Crystal & Symmetry & Method & Energy of formation [eV/atom] \\
\hline
K3ZnP2H & Cm, #8 & DFT-r2SCAN & -0.44 \\